Compound; Case; Method; Remark; Result
gaseous SnH(vinyl)⁻; doublet, anion of: hydrido(vinyl)tin; ωB97X-D3(BJ); -; "Hirshfeld charge q(Sn) -0.39 e; Hirshfeld charge on the terminal H atom bonded to the central Sn -0.20 e; vinyl ligand charge (Hirshfeld) -0.42 e; Hirshfeld spin density on Sn 0.84; net Hirshfeld spin population at the lone H ligand of the central Sn 0.03; Hirshfeld spin population on the ethenyl ligand 0.13"
gaseous Sn(vinyl)2; name: divinyltin; ωB97X-D3(BJ); -; "Hirshfeld charge q(Sn) 0.35 e; Hirshfeld charge on each vinyl ligand -0.18 e"
gaseous SnF(NH2)⁺; doublet, cation of: amidofluorotin; ωB97X-D3(BJ); -; "Hirshfeld charge q(Sn) 0.92 e; Hirshfeld charge q(F) -0.27 e; Hirshfeld group charge q(NH2) of the amido ligand 0.35 e; Hirshfeld spin density on Sn 0.03; Hirshfeld spin density on F 0.00; sum of Hirshfeld atomic spin populations over the amido ligand 0.97"
gaseous Sn(O)Me2⁺; doublet, cation of: dimethyloxotin; ωB97X-D3(BJ); the ion is at best metastable; "Hirshfeld charge q(Sn) 0.93 e; Hirshfeld charge q(O) -0.16 e; Hirshfeld charge on each CH3 ligand 0.12 e; Hirshfeld spin density on Sn 0.02; Hirshfeld spin density on O 0.95; Hirshfeld N_α − N_β for each methyl ligand 0.02"
gaseous SnMeI⁻; doublet, anion of: iodo(methyl)tin; ωB97X-D3(BJ); -; "Hirshfeld charge q(Sn) -0.24 e; Hirshfeld partial charge on the methyl (Me) ligand -0.31 e; Hirshfeld charge q(I) -0.45 e; Hirshfeld spin density on Sn 0.87; Hirshfeld spin population on the methyl ligand 0.07; Hirshfeld spin density on I 0.07"
gaseous SnOI2⁻; doublet, anion of: diiodooxotin; ωB97X-D3(BJ); -; "Hirshfeld charge q(Sn) 0.20 e; Hirshfeld charge q(O) -0.54 e; charge on each iodine atom by Hirshfeld partitioning -0.33 e; Hirshfeld spin density on Sn 0.34; Hirshfeld spin density on O 0.41; Hirshfeld spin density on each iodine atom 0.13"
gaseous SnCp2⁻; doublet, rearranged, anion of: bis(cyclopentadienyl)tin; ωB97X-D3(BJ); -; "Hirshfeld charge q(Sn) 0.12 e; Hirshfeld spin density on Sn 0.79"
gaseous SnMe2(OH)⁻; singlet, anion of: hydroxodimethyltin; ωB97X-D3(BJ); -; "Hirshfeld charge q(Sn) 0.02 e; Hirshfeld charge on each CH3 ligand -0.32 e; Hirshfeld charge on the OH ligand -0.38 e"
gaseous SnClBr3⁻; doublet, anion of: tribromochlorotin; ωB97X-D3(BJ); -; "Hirshfeld charge q(Sn) 0.30 e; Hirshfeld charge q(Cl) -0.30 e; least positive bromine partial atomic charge (Hirshfeld) -0.35 e; most positive Hirshfeld charge on a single Br atom -0.30 e; Hirshfeld spin density on Sn 0.34; Hirshfeld spin density on Cl 0.06"
gaseous SnH(OMe)3⁺; doublet, cation of: hydridotrimethoxotin; ωB97X-D3(BJ); -; "Hirshfeld charge q(Sn) 0.84 e; Hirshfeld charge on the terminal H atom bonded to the central Sn 0.01 e; lowest net charge (Hirshfeld) on an individual methoxido ligand -0.10 e; most positive Hirshfeld (stockholder) charge on a coordinated methoxy group 0.35 e; Hirshfeld spin density on Sn 0.01; net Hirshfeld spin population at the lone H ligand of the central Sn 0.00"
gaseous SnCl(OEt)⁻; doublet, anion of: chloro(ethoxo)tin; ωB97X-D3(BJ); -; "Hirshfeld charge q(Sn) -0.11 e; Hirshfeld charge q(Cl) -0.42 e; Hirshfeld group charge q(OEt) -0.47 e; Hirshfeld spin density on Sn 0.86; Hirshfeld spin density on Cl 0.05; net Hirshfeld spin of the OC2H5 fragment 0.09"
gaseous SnH2(vinyl)⁺; singlet, cation of: dihydrido(vinyl)tin; ωB97X-D3(BJ); -; "Hirshfeld charge q(Sn) 0.87 e; Hirshfeld charge on each terminal H atom bonded to the central Sn 0.00 e; vinyl ligand charge (Hirshfeld) 0.13 e"
gaseous Sn(SiH3)2⁺; doublet, rearranged, cation of: bis(silyl)tin; ωB97X-D3(BJ); -; "Hirshfeld charge q(Sn) 0.56 e; Hirshfeld spin density on Sn 0.82"
gaseous Sn(OtBu)3⁺; singlet, cation of: tris(tert-butoxo)tin; ωB97X-D3(BJ); -; "Hirshfeld charge q(Sn) 0.91 e; Hirshfeld charge on each tert-butoxo ligand 0.03 e"
gaseous SnO2; name: tin dioxide; ωB97X-D3(BJ); -; "Hirshfeld charge q(Sn) 0.89 e; charge on each oxygen atom by Hirshfeld partitioning -0.44 e"
gaseous SnCl3⁻; singlet, anion of: tin trichloride; ωB97X-D3(BJ); -; "Hirshfeld charge q(Sn) 0.16 e; charge on each chlorine atom by Hirshfeld partitioning -0.39 e"